DFT results

the reaction SiFN(CH3)2* → SiN(CH3)2* + F* on Ni/Si-terminated NiSi(010) (axes b < a < c); rev-vdW-DF2 (remark: not checked against measurements); reaction energy (each species adsorbed separately) 0.11 eV
β-Si3N4(0001) surface terminated with 6.0 NH2 and 6.0 NH per nm², band of the Mo-C stretch of C bonded to Mo and O (mixed with the torsion of NH2 bonded to Si; the lower in wavenumber of 2 such; one mode per cell) at the reacting site after the step Mo(CO)6 → Mo(CO)5* + CO, 1.5 nm² cell; GGA-PBEsol (remark: the product may have lower forms); mean length of the stretching bonds 2.014 Å
AlP (F-43m) at a substitutional O doping level of 7.6×10²⁰ cm⁻³ (P-site dopant fraction x = 3.12%), periodic array of neutral dopants, at the undoped r2SCAN lattice, site symmetry 3m, no spin-orbit coupling; HSE06 on r2SCAN geometries (remark: not checked against measurements); shift on doping of the lowest level into which the conduction band edge splits (minority spin) -0.229 eV; spectral weight of the lowest level into which the conduction band edge splits (minority spin) 21 %; shift on doping of the second-lowest level into which the conduction band edge splits (minority spin) 0.048 eV; spectral weight of the second-lowest level into which the conduction band edge splits (minority spin) 65 %; shift on doping of the third-lowest level into which the conduction band edge splits (minority spin) 0.471 eV; spectral weight of the third-lowest level into which the conduction band edge splits (minority spin) 12 %
CF* → C* + F* on I-precovered Ru(0001) (5.9 I atoms/nm²), 1.02 nm² cell; harmonic transition-state theory on RPBE//rev-vdW-DF2; log10 of the forward rate constant in s⁻¹ (200 °C) 0.5; log10 of the forward rate constant in s⁻¹ (300 °C) 2.7; log10 of the forward rate constant in s⁻¹ (400 °C) 4.2; log10 of the backward rate constant in s⁻¹ (300 °C, per site at unit coverages) 1.7